Computed values

We ran rev-vdW-DF2 on Br1 Cl3 H8 La4 in Pm and found that its mean electron mass is 3.03 m_e.